DFT results

CuMnTaO4 (P4322) / PBE+U / highest spin magnetic moment among all atomic sites: 4.600 Bohr magnetons
CuGe2Sn3O6 (P4mm) / rev-vdW-DF2 / highest spin magnetic moment among all atomic sites: 0.090 Bohr magnetons